DFT results

## Al2Co15Y2 in R-3m
r2SCAN meta-GGA results
maximum ρλ over the transport axes: 16.4 ×10⁻¹⁶ Ω m²
degree of transport spin polarisation: 70 %

## AgCuPt2 in R3m
r2SCAN meta-GGA results
volume-normalised absorption cross-section of a small spherical particle in water over 400–700 nm: 19 μm²/μm³
volume-normalised absorption cross-section of a small spherical particle in water over 700–1350 nm: 3.8 μm²/μm³